Calculated properties

With HSE06, with the vacuum from r2SCAN+rVV10, we obtain for Bi1 Cl1 Hg1 O2(010) surface (space group C2/c, No. 15) an ionisation energy calculated with HSE06 of 7.28 eV and an E_vac − E_CBM (HSE06, most stable face) of 4.28 eV. Calculations on Y2BrF5 (space group P21/c) (start: r²SCAN) with G₀W₀@r2SCAN yield a minimum direct G0W0 band gap (r2SCAN starting point) of 7.79 eV and a difference between the direct and fundamental band gaps (G0W0 from r2SCAN) of 0.00 eV. With DFT (r2SCAN), we obtain for Co4 P1 Si1 (space group Pmn2₁, No. 31) (remark: the magnetic order is undecided) a total magnetic moment per atom of 0.5 Bohr magnetons per atom. Calculations on Na4 Te8 Th3 (space group R3̄m, No. 166) with r2SCAN+rVV10 yield an atomic volume of 35 Å3/atom.